{"compound": "Ho on a CdSe(0001) substrate", "method": "r²SCAN with HSE06 band edges", "remark": "this method failed a lab check: a barrier's change between two contacts on one III–V crystal; this method failed a lab check: a barrier's change between two nitrides or other such compounds on Si or Ge; 4f levels left out", "n-SBH [eV]": -0.647, "p-SBH [eV]": 2.06}